α-cristobalite SiO₂(101) with single silanols (one OH per surface Si) at 4.9 per nm², reaction O-SiPh(OMe)2* + H2O + H2O → O-SiPh(OH)(OMe)* + MeOH + H2O (co-reactant's ligand exchange; following O-H* + SiPh(OMe)3 → O-SiPh(OMe)2* + MeOH; the grafted Si is bonded to one O of the surface), 1.63 nm² surface cell
functional: r2SCAN+rVV10
Si-O internuclear distance across the new bond in the optimized product structure: 1.63 angstrom